First-principles data

Calculations on Mg_Ag in CsRbAgInBr₆ in F-43m (1/4 substitution) with MACE-MPA-0 (machine-learned potential) yield a substitution energy of -2.66 eV. Calculations on Cl_Se (site 5 of 5) in Cd₄Hg₂SSe₅ in P3m1 (1/15 substitution) with DFT-LDA yield a substitution energy of -0.17 eV. Calculations on Cd substituting for In (next to 2 As and 2 Sb) in In2Al2AsSb3 in Pmm2 (1 in 8) with r2SCAN meta-GGA (remark: doubtful: it includes the strain energy of another functional's geometry) yield a substitution energy of 0.75 eV. With DFT (PBEsol), we obtain for Y substituting for Ca in CaB3C3 in R3m (1 in 4) a substitution energy of -0.84 eV. With DFT (PBEsol), we obtain for Nb_Ti (site 1 of 2) in HfTi₃O₈ in C222 (1/9 substitution) a substitution energy of 1.48 eV. With MACE-MPA-0+D3(BJ) (machine-learned potential), we obtain for Ge_N in Ca₂NCl in R-3m (1/7 substitution) a substitution energy of 3.41 eV. With SevenNet-0 (machine-learned potential), we obtain for Ga_Pt in PtHgSn in F-43m (1/8 substitution) a substitution energy of 0.64 eV. With PET-MAD-S 1.6 (machine-learned potential), we obtain for Mo_Ti in TiAl₂ in I4₁/amd (1/8 substitution) a substitution energy of 0.60 eV. With DFT (PBE), we obtain for Sc_Ti in TiTaAl₆ in P4/mmm (doped at 1 in 4, biaxially strained by +1% in the (001) plane) a substitution energy of 0.22 eV. With revTPSS, we obtain for In_Si in CaF2-type NiSi₂ (1/16 substitution) (remark: doubtful: it includes the strain energy of another functional's geometry) a substitution energy of 1.16 eV. With DFT (PBE), we obtain for Te substituting for Sb (site 3 of 5) in Ga3Al3AsSb5 in P1 (1 in 10) (remark: doubtful: it includes the strain energy of another functional's geometry) a substitution energy of -0.22 eV. Calculations on Hf substituting for Bi in BiRuO3 in R3c (1 in 6) with MACE-MPA-0 (machine-learned potential) (remark: doubtful: it relaxed to a cell whose proportions differ from the given one's by over 8%) yield a substitution energy of -5.23 eV.